Simulation summary

We ran rev-vdW-DF2//r2SCAN+rVV10 on SiBr$_{4}$ adsorption on Si(100)-2×1 with a single H on each atom of every dimer (undissociated, 0.85 molecules/nm²) (remark: not checked against measurements) and found that its E$_{slab}$+ads − E$_{slab}$ − E$_{ads}$,free is -0.36 eV.

When ClF$_{3}$-adsorbed hydroxylated α-Al$_{2}$O$_{3}$ (0001) surface, 15.3 bridging OH groups/nm² (undissociated, 0.73 molecules/nm²) is calculated with r2SCAN+rVV10 (remark: not checked against measurements), the E$_{slab}$+ads − E$_{slab}$ − E$_{ads}$,free is -1.21 eV.